Simulation summary

r2SCAN gives Ru at the Σ5 (001) twist grain boundary in fcc Cu (one solute atom per 0.64 nm²) (remark: not checked against measurements) a free-surface segregation energy from a substitutional site in bulk Cu (negative if bound) (solute left where the cleavage finds it) of 0.58 eV.